Computed values

DD-RSH-CAM gives Re on Zr's site in ZrSiO4 in I41/amd a 300 K emission peak width (FWHM) for capture of a CBM electron by the +1 charge state of 0.93 eV.
DD-RSH-CAM predicts that the point defect Mn_{B} in Al7BN8 in Cm, no. 8 (an ordered alloy) (remark: this method missed its lab check on levels) has a 300 K emission peak width (FWHM) for capture of a CBM electron by the 0 charge state of 0.67 eV.
DD-RSH-CAM gives the point defect Ta_{i} in Ga3AlP4 in P-43m, no. 215 (an ordered alloy) (remark: a lower state may be missing; this method missed its lab check on levels) a 300 K emission peak width (FWHM) for capture of a CBM electron by the +2 charge state of 0.22 eV.
HSE gives Br on O's site in rhombohedral YOF in R-3m (remark: the carriers may be the host's own; this method missed its lab check on levels) a full width at half maximum of the emission band at room temperature for hole capture at charge 0 of 0.69 eV.
HSE gives Au on Zn's site in MgZn3Se4 in P-43m (an ordered alloy) (remark: a lower state may be missing) a 300 K emission peak width (FWHM) for capture of a CBM electron by the 0 charge state of 0.29 eV.
HSE predicts that the point defect Hf_{Mg} in MgZn7Se8 in F-43m, no. 216 (an ordered alloy) has a full width at half maximum of the emission band at room temperature for hole capture at charge +1 of 0.31 eV.
DD-RSH-CAM predicts that the point defect P_{Mg} in MgZnSe2 in P-4m2, no. 115 (an ordered alloy) has a full width at half maximum of the emission band at room temperature for hole capture at charge 0 of 0.53 eV.
DD-RSH-CAM predicts that the point defect Cr_{Dy} in C-type dysprosium sesquioxide (on the 8a site with 6 O neighbours at a mean 2.28 Å) (remark: this method missed its lab check on levels) has a 300 K emission peak width (FWHM) for capture of a CBM electron by the +1 charge state of 0.76 eV.